First-principles data

vacuum-separated HfO2 (-111) slab containing 5 cation layers and constructed from the monoclinic structure (space group P21/c), 2×1 lateral cell, bare surfaces / r2SCAN+rVV10 (remark: the same calculation in HSE06 missed its lab check; the k-mesh can miss a band edge) / ionisation energy from the bulk band edge (mean of both faces) 7.29 eV
unsupported 7-cation-layer ZrO2 (201) slab cleaved from the antipolar Pbca phase, hkl relative to a 10.1 Å × 5.3 Å × 5.1 Å cell, unpassivated / r2SCAN+rVV10 (remark: the same calculation in HSE06 missed its lab check; the k-mesh can miss a band edge) / ionisation energy from the bulk band edge (mean of both faces) 6.35 eV
unsupported 4-cation-layer (001) slab cleaved from ferroelectric o-Hf0.5Zr0.5O2 (Pca21), polar axis: c, cation order: alternating Hf/Zr planes, in-plane lattice: relaxed, areas: as cut, adsorbates: none, face labels: by as-cut polarization / one-shot HSE06 on r2SCAN+rVV10 orbitals and geometries (remark: not checked against measurements; the film left that phase as it relaxed, and what it became depends on the search; the k-mesh can miss a band edge) / ionization potential E_vac − E_VBM at the positively polarized surface 9.21 eV / ionisation energy at the polarisation's negative face 9.21 eV / EA of the positively polarized surface 3.02 eV / χ (P⁻ surface) 3.02 eV / theoretical energy band gap (counting any surface states) 6.20 eV